Computed values

HSE gives tetragonal TaMoO₄ in P-42₁m, #113 a max. atomic moment of 1.62 μB, a volume magnetization μ0M of 0.00 T and an energy of the lowest non-ferromagnetic order relative to the ferromagnetic state of -32 meV per magnetic atom.

r2SCAN+rVV10 gives B-type gadolinia (remark: the magnetic order is undecided) a max. atomic moment of 6.85 μB, a volume magnetization μ0M of 0.00 T and an energy of the lowest non-ferromagnetic order relative to the ferromagnetic state of -4 meV per magnetic atom.

r²SCAN gives Tb3Co2Ge3 in Cmcm (remark: 4f moments left out) a max. atomic moment of 1.33 μB, a volume magnetization μ0M of 0.00 T, a magnitude of the spin polarization at the Fermi level of 0.00 % and an energy of the lowest non-ferromagnetic order relative to the ferromagnetic state of -7 meV per magnetic atom.

r²SCAN predicts that monoclinic Ga₁₅RhON₁₅ in Cm, #8 has a max. atomic moment of 1.62 μB, a volume magnetization μ0M of 0.00 T and an energy of the lowest non-ferromagnetic order relative to the ferromagnetic state of -3 meV per magnetic atom.

r²SCAN gives rhombohedral Ni₇Ti₉O₂₄ in R3, #146 (remark: the magnetic order is undecided) a max. atomic moment of 1.57 μB, a volume magnetization μ0M of 0.34 T, a magnitude of the spin polarization at the Fermi level of 100 % and an energy of the lowest non-ferromagnetic order relative to the ferromagnetic state of 4 meV per magnetic atom.

HSE predicts that triclinic Y₇Cu₁₆BeO₃₂ in P1, #1 (remark: the magnetic order is undecided) has a max. atomic moment of 0.71 μB, a volume magnetization μ0M of 0.02 T and an energy of the lowest non-ferromagnetic order relative to the ferromagnetic state of -1.5 meV per magnetic atom.

r²SCAN predicts that rhombohedral AlTi₆O₃ in R-3m, #166 has a max. atomic moment of 0.46 μB, a volume magnetization μ0M of 0.00 T, a magnitude of the spin polarization at the Fermi level of 0.00 % and an energy of the lowest non-ferromagnetic order relative to the ferromagnetic state of -20.8 meV per magnetic atom.

r²SCAN predicts that orthorhombic GdBeAlO₄ in Pnma, #62 (remark: the magnetic order is undecided) has a max. atomic moment of 6.83 μB, a volume magnetization μ0M of 0.00 T and an energy of the lowest non-ferromagnetic order relative to the ferromagnetic state of 0.0 meV per magnetic atom.

r²SCAN predicts that W4Co2InSn in Cmcm has a max. atomic moment of 1.41 μB, a volume magnetization μ0M of 0.00 T, a magnitude of the spin polarization at the Fermi level of 0.00 % and an energy of the lowest non-ferromagnetic order relative to the ferromagnetic state of -16 meV per magnetic atom.

r2SCANh predicts that monoclinic Ag₇MnHfV₇F₄₈ in C2/m, #12 (remark: the magnetic order is undecided) has a max. atomic moment of 4.22 μB and a volume magnetization μ0M of 0.06 T.

r²SCAN predicts that monoclinic Ni₂RuRe₃O₁₁F in Cm, #8 has a max. atomic moment of 1.49 μB, a volume magnetization μ0M of 0.12 T, a magnitude of the spin polarization at the Fermi level of 100 % and an energy of the lowest non-ferromagnetic order relative to the ferromagnetic state of 7 meV per magnetic atom.

r²SCAN predicts that rhombohedral Co₂₁Cu₆Al₂₅Ge₂ in R-3m, #166 (remark: the magnetic order is undecided) has a max. atomic moment of 0.96 μB, a volume magnetization μ0M of 0.24 T and a magnitude of the spin polarization at the Fermi level of 9 %.

r²SCAN gives tetragonal CeBiHf₆Si₈O₃₂ in I-42m, #121 (remark: the magnetic order is undecided) a max. atomic moment of 0.16 μB, a volume magnetization μ0M of 0.02 T and an energy of the lowest non-ferromagnetic order relative to the ferromagnetic state of 0.0 meV per magnetic atom.

r2SCAN+U+rVV10 gives trigonal Ni₂GeRe₂TeO₁₄ in P-31c, #163 a max. atomic moment of 1.72 μB, a volume magnetization μ0M of 0.00 T and an energy of the lowest non-ferromagnetic order relative to the ferromagnetic state of -2 meV per magnetic atom.

r²SCAN predicts that triclinic Mg₆PdTe₃₅O₇₈ in P1, #1 has a max. atomic moment of 0.12 μB, a volume magnetization μ0M of 0.00 T and an energy of the lowest non-ferromagnetic order relative to the ferromagnetic state of 1 meV per magnetic atom.

r2SCAN+rVV10 predicts that Gd5IrTe4 in I4/m has a max. atomic moment of 7.13 μB, a volume magnetization μ0M of 0.00 T, a magnitude of the spin polarization at the Fermi level of 0.00 % and an energy of the lowest non-ferromagnetic order relative to the ferromagnetic state of -7 meV per magnetic atom.

r²SCAN gives CaHf3N5 in Cmcm (remark: the magnetic order is undecided) a max. atomic moment of 0.38 μB, a volume magnetization μ0M of 0.09 T, a magnitude of the spin polarization at the Fermi level of 29 % and an energy of the lowest non-ferromagnetic order relative to the ferromagnetic state of 3 meV per magnetic atom.

r²SCAN predicts that trigonal TaW₃₀N₄₈ in P-31m, #162 has a max. atomic moment of 0.13 μB, a volume magnetization μ0M of 0.03 T, a magnitude of the spin polarization at the Fermi level of 16 % and an energy of the lowest non-ferromagnetic order relative to the ferromagnetic state of 6 meV per magnetic atom.

r2SCAN+U gives triclinic Mg₃W₂O₁₀ in P-1, #2 (remark: the magnetic order is undecided) a max. atomic moment of 0.40 μB, a volume magnetization μ0M of 0.07 T, a magnitude of the spin polarization at the Fermi level of 100 % and an energy of the lowest non-ferromagnetic order relative to the ferromagnetic state of 0.0 meV per magnetic atom.

r²SCAN gives rhombohedral Al₄V₇O₁₆ in R-3m, #166 (remark: the magnetic order is undecided) a max. atomic moment of 1.82 μB and a volume magnetization μ0M of 0.04 T.

r2SCAN+U predicts that monoclinic ZnFe₇Si₄O₁₆ in Cm, #8 has a max. atomic moment of 3.49 μB, a volume magnetization μ0M of 0.15 T and an energy of the lowest non-ferromagnetic order relative to the ferromagnetic state of -14 meV per magnetic atom.

r2SCANh gives tetragonal GdCuHg₂Cd₁₂S₁₆ in I-42m, #121 a max. atomic moment of 6.99 μB and a volume magnetization μ0M of 0.10 T.

r2SCAN+U predicts that LiFeCrO4 in Pnma has a max. atomic moment of 3.92 μB, a volume magnetization μ0M of 0.00 T and an energy of the lowest non-ferromagnetic order relative to the ferromagnetic state of -118 meV per magnetic atom.

r2SCAN+rVV10 predicts that monoclinic Rb₈FeSb₇S₁₆ in C2, #5 (remark: the magnetic order is undecided) has a max. atomic moment of 3.61 μB, a volume magnetization μ0M of 0.06 T and an energy of the lowest non-ferromagnetic order relative to the ferromagnetic state of 0.0 meV per magnetic atom.

r²SCAN gives U4Zr4P7 in R3m a max. atomic moment of 2.25 μB, a volume magnetization μ0M of 0.00 T, a magnitude of the spin polarization at the Fermi level of 0.00 % and an energy of the lowest non-ferromagnetic order relative to the ferromagnetic state of -8 meV per magnetic atom.

r2SCAN+rVV10 predicts that rhombohedral ZnMnF₆ in R-3, #148 has a max. atomic moment of 2.44 μB, a volume magnetization μ0M of 0.39 T and an energy of the lowest non-ferromagnetic order relative to the ferromagnetic state of 1 meV per magnetic atom. As measured, it has a saturation moment per atom of 0.359 μB (LiSbF6 type, 4.2 K, magnetization vs 1/H).

r²SCAN predicts that monoclinic Fe₂CoAl₈ in C2/m, #12 has a max. atomic moment of 1.30 μB, a volume magnetization μ0M of 0.00 T and a magnitude of the spin polarization at the Fermi level of 0.00 %.

r2SCAN+rVV10 gives AgVP2S6 in P2/c a max. atomic moment of 1.63 μB, a volume magnetization μ0M of 0.00 T and an energy of the lowest non-ferromagnetic order relative to the ferromagnetic state of -78 meV per magnetic atom.

r2SCAN+rVV10 predicts that CdMnTe2 in P-4m2 has a max. atomic moment of 4.34 μB, a volume magnetization μ0M of 0.00 T and an energy of the lowest non-ferromagnetic order relative to the ferromagnetic state of -63 meV per magnetic atom.

r²SCAN gives CuPt3O4 in Pm-3n (remark: the magnetic order is undecided) a max. atomic moment of 0.11 μB, a volume magnetization μ0M of 0.02 T, a magnitude of the spin polarization at the Fermi level of 51 % and an energy of the lowest non-ferromagnetic order relative to the ferromagnetic state of 3 meV per magnetic atom.

r²SCAN gives rhombohedral ScZr₃Fe₂Al₆ in R3m, #160 a max. atomic moment of 2.61 μB, a volume magnetization μ0M of 0.16 T, a magnitude of the spin polarization at the Fermi level of 3 % and an energy of the lowest non-ferromagnetic order relative to the ferromagnetic state of 44 meV per magnetic atom.

r²SCAN predicts that marcasite-type nickel pernitride (remark: the magnetic order is undecided) has a max. atomic moment of 0.38 μB, a volume magnetization μ0M of 0.08 T, a magnitude of the spin polarization at the Fermi level of 16 % and an energy of the lowest non-ferromagnetic order relative to the ferromagnetic state of 0.9 meV per magnetic atom.